Simulation summary

PBEsol predicts that a neutral Cu-on-S antisite in FeCu4S4 (I-42m) (36-atom cell) has an average outward breathing displacement of the defect's nearest neighbours of 0.146 Å and a largest displacement magnitude among host-lattice atoms of 0.391 Å. PBEsol predicts that a neutral silver-on-gold antisite defect in sylvanite AuAgTe₄ (24-atom cell) has an average outward breathing displacement of the defect's nearest neighbours of 0.026 Å and a largest displacement magnitude among host-lattice atoms of 0.033 Å. r2SCAN predicts that a neutral missing zirconium atom in YZrZn₄ (F4̄3m, no. 216) (24-atom cell) has an average outward breathing displacement of the defect's nearest neighbours of 0.028 Å and a largest displacement magnitude among host-lattice atoms of 0.319 Å. HSE06 gives a neutral missing oxygen atom (site 1 of 3) in melilite-type Sr₂MnGe₂O₇ (48-atom cell) an average outward breathing displacement of the defect's nearest neighbours of -0.330 Å and a largest displacement magnitude among host-lattice atoms of 0.378 Å. r2SCAN gives a neutral iridium-on-platinum antisite defect in Mo₃IrPtAl₃ (R3, no. 146) (32-atom cell) an average outward breathing displacement of the defect's nearest neighbours of -0.013 Å and a largest displacement magnitude among host-lattice atoms of 0.108 Å. r2SCAN gives a neutral missing chlorine atom in Cs₂BrClF₂ (I4mm, no. 107) (30-atom cell) an average outward breathing displacement of the defect's nearest neighbours of -0.030 Å and a largest displacement magnitude among host-lattice atoms of 0.091 Å. r2SCAN gives a neutral missing arsenic atom (site 1 of 4) in Ga₇AlP₄As₄ (R3m, no. 160) (48-atom cell) an average outward breathing displacement of the defect's nearest neighbours of -0.244 Å and a largest displacement magnitude among host-lattice atoms of 0.383 Å. PBEsol predicts that a neutral Cs vacancy in Cs2YbCl4 (I4/mmm) (35-atom cell) has an average outward breathing displacement of the defect's nearest neighbours of 0.174 Å and a largest displacement magnitude among host-lattice atoms of 0.320 Å.